{"compound": "a shorted capacitor of polar (Pca21) Hf0.5Zr0.5O2 (111) between Ru(0001) electrodes", "system": "6 cation planes thick, ordered alloy, hcp Ru strained to fit the film, abrupt single-domain model, polarization counted from cubic fluorite, with 1/2 O removed and 1/2 F added for each outermost cation at its top interface, at the bottom electrode", "method": "r2SCAN+rVV10", "remark": "this method missed its lab check; includes any change in the interface's bonding", "change in the interfacial barrier E_C − E_F on ferroelectric switching (P away from minus toward the electrode) [eV]": -0.27, "n-type SBH difference between polarization states (away from minus toward the electrode, scaled to large film thickness) [eV]": -0.24, "λ_eff [Å]": -0.033}